Simulation summary

AlN, B$_{Al}$–C$_{N}$ pair, charge +2, spin 1/2, about Cs symmetry, nucleus: N with 1 B at 1.51 Å and 3 Al at 1.92 to 2.00 Å, 2.57 Å from the atom with the most spin, mean of 2 alike by HSE06 (remark: the sign means little, as η is near 1) => ¹⁴N nuclear quadrupole coupling constant -1.21 MHz, nuclear quadrupole coupling asymmetry η 0.92